Calculated properties

According to r2SCAN+rVV10, a surface Co atom (bonded to H and 9 Co; level with the adsorbate-free surface's top heavy atom; one of 4 alike) beside reacted SiH3(NiPr2) (split into C6H15NSi (on Co) and 2 × H (on Co)) on pristine Co(0001) (adsorbed at a surface density of 1.19 × 10¹⁴ per cm²) (remark: other products may be lower) has a Co-H bond distance of 1.76 Å, a shortest Co–Co bond length of 2.39 Å and a longest Co-Co bond distance of 2.48 Å.